Calculated properties

## Sb3Ta on amorphous Al2O3
r²SCAN with HSE06 band edges results
remark: a learned potential made the glass; doubtful
p-type Schottky barrier: 3.65 eV

## Os₃Ti–a-HfO₂ interface
r²SCAN with HSE06 band edges results
remark: a learned potential made the glass; doubtful
p-type Schottky barrier: 3.73 eV

## BaHf–a-ZrO₂ interface
r²SCAN with HSE06 band edges results
remark: a learned potential made the glass; doubtful
p-type Schottky barrier: 4.38 eV

## amorphous BaTiO3 on GaN
r²SCAN with hybrid band edges results
remark: a learned potential made the glass
ΔE_v (barrier for holes from GaN into BaTiO₃): 0.831 eV

## Au3Al on amorphous ZrO2
r²SCAN with HSE06 band edges results
remark: a learned potential made the glass; doubtful
p-type Schottky barrier: 3.73 eV

## Pt₃Au–a-Al₂O₃ interface
r²SCAN with HSE06 band edges results
remark: a learned potential made the glass; doubtful
p-type Schottky barrier: 3.31 eV

## a-Al₀.₆Si₀.₄O₁.₀₃N₀.₄₄/4H-SiC insulator-semiconductor interface
r²SCAN with hybrid band edges results
remark: a learned potential made the glass
ΔE_v (barrier for holes from 4H-SiC into Al₀.₆Si₀.₄O₁.₀₃N₀.₄₄): 2.00 eV

## Ir on amorphous SiO2
r²SCAN with HSE06 band edges results
remark: a learned potential made the glass; doubtful
p-type Schottky barrier: 4.35 eV

## Pt₃Si–a-HfO₂ interface
r²SCAN with HSE06 band edges results
remark: a learned potential made the glass; doubtful
p-type Schottky barrier: 3.04 eV

## amorphous Sc0.5Y0.5O1.09N0.27 on 4H-SiC
r²SCAN with hybrid band edges results
remark: a learned potential made the glass
ΔE_v (barrier for holes from 4H-SiC into Sc₀.₅Y₀.₅O₁.₀₉N₀.₂₇): 0.953 eV

## AlSr–a-HfO₂ interface
r²SCAN with HSE06 band edges results
remark: a learned potential made the glass; doubtful
p-type Schottky barrier: 4.57 eV

## Hf–a-ZrO₂ interface
r²SCAN with HSE06 band edges results
remark: a learned potential made the glass; doubtful
p-type Schottky barrier: 4.18 eV

## a-Ta₂O₅/4H-SiC insulator-semiconductor interface
r²SCAN with hybrid band edges results
remark: a learned potential made the glass
ΔE_v (barrier for holes from 4H-SiC into Ta₂O₅): 2.08 eV

## BiTa–a-HfSiO₄ interface
r²SCAN with HSE06 band edges results
remark: a learned potential made the glass; doubtful
p-type Schottky barrier: 4.42 eV

## AgSn on amorphous HfO2
r²SCAN with HSE06 band edges results
remark: a learned potential made the glass; doubtful
p-type Schottky barrier: 3.64 eV

## a-Hf₀.₆Nd₀.₄O₁.₁N₀.₄₇/4H-SiC insulator-semiconductor interface
r²SCAN with hybrid band edges results
remark: a learned potential made the glass; 4f levels left out
ΔE_v (barrier for holes from 4H-SiC into Hf₀.₆Nd₀.₄O₁.₁N₀.₄₇): 1.04 eV

## a-MgTiO₃/4H-SiC insulator-semiconductor interface
r²SCAN with hybrid band edges results
remark: a learned potential made the glass
ΔE_v (barrier for holes from 4H-SiC into MgTiO₃): 2.60 eV

## Fm3̄m Au (100) on top of Pm3̄m CsPbCl₃ (100)
r²SCAN+rVV10 with HSE06 band edges results
remark: this method failed a lab check: a barrier's change between two metals on one substrate
p-type Schottky barrier: 0.346 eV

## LaPt–a-Al₂O₃ interface
r²SCAN with HSE06 band edges results
remark: a learned potential made the glass; doubtful
p-type Schottky barrier: 4.94 eV

## amorphous P2Ti2O9 on GaN
r²SCAN with hybrid band edges results
remark: a learned potential made the glass
ΔE_v (barrier for holes from GaN into P₂Ti₂O₉): 1.43 eV

## Pt₃Pd–a-Al₂O₃ interface
r²SCAN with HSE06 band edges results
remark: a learned potential made the glass; doubtful
p-type Schottky barrier: 3.12 eV

## IrLa–a-Al₂O₃ interface
r²SCAN with HSE06 band edges results
remark: a learned potential made the glass; doubtful
p-type Schottky barrier: 4.97 eV

## HfPt–a-ZrO₂ interface
r²SCAN with HSE06 band edges results
remark: a learned potential made the glass; doubtful
p-type Schottky barrier: 4.16 eV

## a-Si₀.₈Sc₀.₂O₁.₁₆N₀.₅/4H-SiC insulator-semiconductor interface
r²SCAN with hybrid band edges results
remark: a learned potential made the glass
ΔE_v (barrier for holes from 4H-SiC into Si₀.₈Sc₀.₂O₁.₁₆N₀.₅): 1.04 eV